DFT results

Crystal; Theory; Shortest bond from adsorbate C to surface W [Å]; Longest C-C bond length within the adsorbate [Å]; Longest C-H bond length within the adsorbate [Å]
CHCHCHC/W(110) adsorption system; rev-vdW-DF2; 2.02; 1.49; 1.12